We ran DD-RSH-CAM+SOC on a neutral zirconium vacancy defect in Pb2ZrTiO6 (PZT 50/50) (Cm, No. 8) (40 atoms/cell) and found that its calculated widest gap in the density of states around EF is 2.512 eV and its calculated energy of the lowest unoccupied state relative to the highest occupied state is 2.512 eV.
When a neutral calcium vacancy defect (8-fold site) in Ca2AlGeAs (P-1, No. 2) (30 atoms/cell) is calculated with r2SCAN meta-GGA, the calculated widest gap in the density of states around EF is 0.234 eV and the calculated energy of the lowest unoccupied state relative to the highest occupied state is 0.000 eV.
When Se substituting for Te (next to 3 Hf) in a sheet of Hf3TiTe8 (1 in 24) is calculated with HSE12, the calculated widest gap in the density of states around EF is 0.266 eV and the calculated energy of the lowest unoccupied state relative to the highest occupied state is 0.266 eV.
When titanium on the indium site in ZnIn2SnP4 (I-42m, No. 121) (on 1 of 8 sublattice sites) is calculated with HSE06 hybrid DFT (remark: doubtful), the calculated widest gap in the density of states around EF is 1.453 eV.